DFT results

hexagonal diplutonium trioxide; PET-OMat-S (machine-learned potential); modulus of rigidity (Hill average) 40.24 GPa; Young's modulus (Voigt–Reuss–Hill average) 109.4 GPa; elastic stiffness coefficient c$_{11}$ 199.4 GPa; elastic stiffness coefficient c$_{12}$ 114.0 GPa; elastic stiffness coefficient c$_{13}$ 97.92 GPa; elastic stiffness coefficient c$_{33}$ 158.3 GPa
FeCo2Sn in P4/mmm, -1.6% biaxial strain in the (001) plane; DFT (PBEsol); a-axis length 3.994 angstrom; lattice constant c 3.205 angstrom; density 9.500 g/cm³; mean distance to the closest neighbouring atom 2.560 angstrom; distance from iron to the closest atom in its first coordination shell 2.560 angstrom; maximum first-shell bond length around iron 3.205 angstrom
MnAl$_{2}$ in P4/mmm, No. 123, spins 120° spiral; DFT (PBEsol); V/N 15.4 A^3/atom
RhLi7 in Fm-3m; DFT (r2SCAN); electronic density of states near the Fermi level (within about 0.2 eV) 0.375 states/eV per atom